orthorhombic YCoAl2 in Cmcm was studied in r²SCAN+rVV10, where its magnetic moment per atom equals 0.00 μ_B/atom.
rhombohedral MgNi4O8 in R-3m was studied in r²SCAN+U, where its maximum on-site magnetic moment equals 1.71 Bohr magnetons, its magnetisation μ0M equals 0.00 T and its energy of the lowest non-ferromagnetic order relative to the ferromagnetic state equals -4 meV per magnetic atom.
YNbSi in P4/nmm was studied in DFT-PBEsol, where its density equals 5.75 g/cm^3, its formation energy with respect to competing phases equals -12 meV atom⁻¹ and its DOS(EF) equals 0.65 per eV per atom.
Within DFT (r2SCAN), orthorhombic In12V3ReO28 in Imm2 is found to have a maximum on-site magnetic moment of 0.39 Bohr magnetons, a magnetisation μ0M of 0.00 T and an energy of the lowest non-ferromagnetic order relative to the ferromagnetic state of -4 meV per magnetic atom.